Formula & Space group & System & Functional & Result \\
\hline
Li$_3$Ni$_2$RuO$_6$ & C2/m & Ru-99 Moessbauer spectrometry & r2SCAN & isomer shift against Ru metal (Ru) 0.03 mm/s; quadrupole coupling (Ru) -0.12 mm/s; field gradient Vzz (Ru) -1.51 ×10²¹ V/m²; field gradient's asymmetry (Ru) 0.68 \\
CePdAsO & P4/nmm & - & r2SCAN & volume 17.7 Å³ per atom \\
CsAuSeS$_2$ & C2/c & - & r2SCAN+rVV10 shifted to the HSE06 gap & refractive index at long wavelengths 2.36; electronic permittivity 5.56; refractive index at 589 nm 2.54; birefringence at long wavelengths 0.286; birefringence at 589 nm 0.380; onset of direct absorption at 1 per μm 2.73 eV \\
C$_{16}$H$_{14}$O$_{10}$ & P$\bar{1}$ & - & r2SCAN+rVV10 & gap slope with pressure -118 meV/GPa; computed gap slope with log volume 1.89 eV; computed least direct gap slope with log volume 2.16 eV; hydrostatic bulk modulus 16.0 GPa \\
AuP$_2$O$_6$ & C2/c & - & r2SCAN shifted to the HSE06 gap & refractive index at 589 nm (at 29° from c) 1.62; refractive index at 589 nm (along b) 1.77; refractive index at 589 nm (at 35° from a) 1.82 \\
Ba$_2$Eu(AsO$_4$)$_2$ & R$\bar{3}$m & - & HSE06 & computed least direct gap 2.60 eV \\
AlRhSe$_3$ & Pnma & - & HSE06 & computed band gap 2.12 eV \\
CaLa$_3$N & Pm$\bar{3}$m & - & r2SCAN+rVV10 & plasma frequency 4.08 eV; rms Fermi velocity 4.07 ×10⁵ m/s; resistivity times mean free path 12.9 ×10⁻¹⁶ Ω m² \\